DFT results

Within N12, an As dopant on a Sb site in LaYSbBi (space group R3m, No. 160) (on 1 of 7 sublattice sites) (remark: doubtful: it includes the strain energy of another functional's geometry) is found to have a substitution energy of -0.47 eV. Within r2SCAN, neutral In on the La site (14-fold site) in La₁₀In₃Sb₃ (lanthanum indium antimonide) (space group P-62m, No. 189) (supercell of 32 atoms) is found to have a mean radial displacement of the defect's first coordination shell (positive outward) of -0.036 Å and a maximum change in position of a host atom of 0.441 Å. LaLi₂SbO₄ (space group Imma, No. 74) was studied in r2SCAN, where its hole conductivity effective mass (directional harmonic mean) equals 0.208 m_0. An atomically thin sheet of HfTa₂SnSe₈ (hafnium tantalum tin selenide) (space group P2/m, No. 10) (1 monolayer) was studied in MS1, where its N(E) within ~0.2 eV of E_F equals 0.213 states/eV per atom. Within r²SCAN+SOC, ZrTiPd6 (space group P63/mmc) is found to have a N(E) within ~0.4 eV of E_F of 0.328 states/eV per atom and a mixing energy relative to TiPd₃ and ZrPd₃ in the P63/mmc structure of 10.27 meV atom⁻¹. Within HSE06+D3, an O dopant on a S site (site 1 of 3) in ordered SiS₁.₅Se₀.₅ (space group Cm, No. 8) (4.17% O-doped) is found to have a unit-cell parameter a of 11.68 Å, a unit cell dimension b of 5.569 Å, a lattice parameter c of 5.645 Å, an average distance from the dopant site to its 2 nearest neighbors of 1.666 Å and a relative variation of the volume per atom of -1.139 %. A (100)-oriented film of intermetallic Mg₄Pt₂Ga₃ (roughly 14 angstroms thick, using the ordered phase's crystallographic axes) was studied in PBEsol, where its N(E) within ~0.2 eV of E_F equals 0.306 states/eV per atom. Within EV93, tin monoxide (SnO) (space group Pca2₁, No. 29) is found to have a hole conductivity effective mass (directional harmonic mean) of 0.859 m_0. Within PBEsol+DMFT, Hg substituting for Al in Heusler MnFe2Al (space group Fm-3m) (1 in 8) (remark: not the ground state) is found to have a largest persistent d-electron local moment in the paramagnet of 2.439 μ_B and a largest instantaneous d-shell magnetic moment of 2.875 μ_B. Fe6GeSi (space group P4/mmm) was studied in N12, where its N(E) within ~0.4 eV of E_F equals 0.984 states/eV per atom, its electron spin polarization in an energy window around E_F equals -55.56 % and its highest spin magnetic moment among all atomic sites equals 2.138 μ_B. The (100) surface of TiCoGe₂ (titanium cobalt germanide) (space group P4/nmm, No. 129) (9.2-Å-thick slab) was studied in LDA (remark: doubtful: it includes the strain energy of another functional's geometry), where its E_surf equals 2.02 J/m2. Within LDA, Cs₂CuAuCl₆ (cesium copper gold chloride) (space group I4/mmm, No. 139) is found to have a calculated largest spacing between adjacent energy levels near the Fermi level of 1.738 eV and a calculated HOMO-LUMO gap of 0.523 eV. WCrAgScO₈ (space group I-4m2, No. 119) was studied in PBEsol, where its volume equals 13.0 Å3/atom. Within HSE06, Si substituting for Al (site 3 of 3) in Ca2Pd3Al4Ge (space group P-4m2) (12.5% Si) is found to have a N(E) within ~0.4 eV of E_F of 0.361 states/eV per atom. Within HSE06, O substituting for F in KFeFCl2 (space group P4/mmm) (1 in 6) is found to have a calculated HOMO-LUMO gap of 1.361 eV, a net spin magnetic moment per cell of 1 μ_B and a highest spin magnetic moment among all atomic sites of 3.786 μ_B. Y₃Ge₂Si₂ (space group C2/m, No. 12) was studied in r²SCAN+SOC (remark: doubtful: it includes the strain energy of another functional's geometry), where its formation energy per atom equals -0.83 eV per atom.